At the r2SCAN+rVV10 level, HgH4TeO6 [Pna21] shows a tellurium electric field gradient (V_zz) of 4.29 ×10²¹ V/m² and a quadrupole asymmetry parameter for tellurium of 0.67. At the r2SCAN+rVV10 level, BaTeSe3 [#14] shows a barium electric field gradient (V_zz) of 4.53 ×10²¹ V/m², a quadrupole asymmetry parameter for barium of 0.79, a magnitude of e²qQ/h at the Ba site of 25.8 MHz, a highest ν_NQR(Ba) of 14.2 MHz, a tellurium electric field gradient (V_zz) of -51.7 ×10²¹ V/m² and a quadrupole asymmetry parameter for tellurium of 0.26.